Simulation summary

| crystal | symmetry | theory | remark | result | lab value |
|---|---|---|---|---|---|
| intermetallic Nb$_5$Cr$_4$Fe | P4/mmm | r2SCAN | - | per-atom electron population of the occupied Nb(4d) states 4.2; band center ε_4d − E$_F$ of occupied Nb states -2.27 eV; per-atom electron population of the occupied Cr(3d) states 5.1; band center ε_3d − E$_F$ of occupied Cr states -1.61 eV; per-atom electron population of the occupied Fe(3d) states 6.8; band center ε_3d − E$_F$ of occupied Fe states -2.01 eV | - |
| sodium chromium oxide NaCr$_3$O$_8$ | C2/m | r²SCAN + spin-orbit coupling | - | MAE density 0.046 MJ/m³; magnetocrystalline anisotropy (MCA) 0.045 meV per magnetic atom | - |
| La4Mn3TiO12 | P-1 | r²SCAN+U | - | C24 15.5 GPa; C25 -0.7 GPa; C26 1.0 GPa; C34 1.2 GPa; C35 3.0 GPa; C36 -11.7 GPa | - |
| cesium potassium calcium fluoride CsKCaF$_4$ | I4mm | r²SCAN shifted to the HSE06 gap | - | long-wavelength refractive index 1.45; optical dielectric constant 2.10; index of refraction at 589 nm 1.46; Δn (long-wavelength limit) 0.005; birefringence (λ = 589 nm) 0.005; Abbe number 88 | - |
| osmium trioxide difluoride (OsO$_3$F$_2$) | P2$_1$/c | r²SCAN+rVV10 | - | b-axis hole mass m$_h$,b 7.1 m_0; effective hole mass 17° away from the [10$\bar{1}$] direction 8.7 m_0; effective hole mass 26° away from the [101] direction 16 m_0 | - |
| intermetallic La$_4$CuAl | P2$_1$/m | r2SCAN | - | per-atom electron population of the occupied Al(3p) states 2.0; band center ε_3p − E$_F$ of occupied Al states -1.31 eV | - |
| cubic potassium hexachlorotellurate | - | r²SCAN+rVV10 | - | average Bader volume of K 23.0 Å3; average Bader volume of Te 16.5 Å3; average Bader volume of Cl 31.7 Å3 | - |
| intermetallic Mg$_3$ZrZn$_4$ | P4/mmm | r2SCAN | - | magnitude of the Zn quadrupole coupling constant 6.10 MHz; highest Zn NQR frequency 1.64 MHz | - |
| niobium vanadium sulfide NbV$_2$S | Cmcm | r2SCAN | - | bare conduction-electron plasma energy E$_p$ 3.97 eV; minimum principal-axis bare plasma energy ħω_p,min 3.67 eV; first (lowest) plasmon energy 23.01 eV; solar absorptance α$_s$ (opaque) 38 %; VLT (10 nm film) 18 %; hyperbolic bandwidth 0.00 eV | - |
| yttrium manganese germanide Y$_4$Mn$_7$Ge$_6$ | Im$\bar{3}$m | r2SCAN | - | nearest-neighbour bond length d(Mn–Ge) 2.66 Å; nearest-neighbour bond length d(Y–Mn) 3.02 Å | - |
| VPd6In | P4/mmm | r2SCAN | metallic, and in good metals electrons carry most of the heat | K/G 2.78; longitudinal sound velocity 4.80 km s⁻¹; shear wave velocity 2.37 km s⁻¹; Debye sound velocity v$_D$ 2.66 km s⁻¹; Θ$_D$ 319 K; glass limit of κ$_{lat}$ 0.86 W/mK | - |
| intermetallic BaMg$_2$Au$_3$ | Cmcm | r2SCAN | - | worst-axis ρ$_{0λ}$ 28.1 ×10⁻¹⁶ Ω m² | - |
| cesium copper plutonium oxide Cs$_2$CuPu$_3$O$_{12}$ | P$\bar{1}$ | r²SCAN+U | - | per-atom electron population of the occupied Pu(5f) states 4.8; barycentre of the filled part of the Pu 5f band referenced to the valence band edge E$_v$ -2.32 eV; per-atom electron population of the occupied O(2p) states 4.5; barycentre of the filled part of the O 2p band referenced to the valence band edge E$_v$ -2.89 eV | - |
| barium lanthanum iron oxide BaLaFeO$_4$ | Pnma | r2SCAN | - | antiferromagnetic-to-paramagnetic transition temperature 93 K; T$_{ord}$ (mean field) 300 K; Weiss constant θ -314 K; magnon band width 32 meV; maximum magnon velocity 14 km s⁻¹; minimum magnon velocity v$_{min}$ 4.6 km s⁻¹ | BaLaFeO4 (K2NiF4 type, I4/mmm): Néel temperature 341 K |
| Co$_2$La$_2$O$_3$Se$_2$ | I4/mmm | r2SCAN | - | per-atom electron population of the occupied O(2p) states 4.8; barycentre of the filled part of the O 2p band referenced to the valence band edge E$_v$ -3.46 eV; per-atom electron population of the occupied Se(4p) states 4.8; barycentre of the filled part of the Se 4p band referenced to the valence band edge E$_v$ -2.73 eV | - |
| C16H8F2N2O2 | P21/c | r²SCAN+rVV10 | - | average Bader volume of C 9.3 Å3; average Bader volume of H 5.2 Å3; average Bader volume of O 17.3 Å3; average Bader volume of N 13.9 Å3; average Bader volume of F 16.1 Å3 | - |
| La2PdPt | P21/m | r2SCAN | - | C46 2.1 GPa | - |
| MgNiCoF6 | P-31c | r²SCAN+U | - | T$_C$ 34 K; T$_{ord}$ (mean field) 48 K; Weiss constant θ -46 K; magnon band width 13 meV; spin wave stiffness D 104 meV Å²; magnetic exchange stiffness (A$_{ex}$) 0.42 pJ/m | - |
| CaAgGa2Al | I-4m2 | r2SCAN | - | average Bader volume of Ca 14.6 Å3; average Bader volume of Ag 23.0 Å3; average Bader volume of Ga 24.4 Å3; average Bader volume of Al 12.9 Å3 | - |
| barium magnesium tin sulfide BaMgSnS$_4$ | Fdd2 | r²SCAN+rVV10 | - | per-atom electron population of the occupied Ba(5p) states 6.0; barycentre of the filled part of the Ba 5p band referenced to the valence band edge E$_v$ -11.38 eV; per-atom electron population of the occupied Sn(5s) states 1.2; barycentre of the filled part of the Sn 5s band referenced to the valence band edge E$_v$ -7.74 eV; per-atom electron population of the occupied Sn(5p) states 2.0; per-atom electron population of the occupied S(3p) states 5.0 | - |
| Ba2MgZrSe5 | Cmc21 | r²SCAN+rVV10 | - | average Bader volume of Ba 26.8 Å3; average Bader volume of Mg 6.6 Å3; average Bader volume of Zr 14.1 Å3; average Bader volume of Se 36.3 Å3 | - |
| barium neptunium niobium oxide Ba$_2$NpNbO$_6$ | C2/m | r²SCAN+U | - | nearest-neighbour bond length d(Nb–O) 2.01 Å; nearest-neighbour bond length d(Np–O) 2.33 Å; nearest-neighbour bond length d(Ba–O) 2.74 Å | - |
| AgLaAsF | P4/nmm | r2SCAN | - | volume 19.2 Å^3/atom | - |
| SrCoSbO5 | C2/c | r²SCAN+U | - | abs(m$_{spin}$) on Co (SOC) 2.85 Bohr magnetons | - |